formula & symmetry & case & method & remark & result \\
\hline
Na3VF6 & P21/c & Hf substituting for V, 1 in 4 & r2SCAN+D3(BJ) & - & total spin moment per cell 7 μ_B; maximum local spin moment 1.925 μ_B \\
CrGaSe3 & Cmc2_1 & - & sX-LDA & doubtful: the run may have ended in a false, metastable or unconverged electronic or spin state & maximum local spin moment 3.624 μ_B \\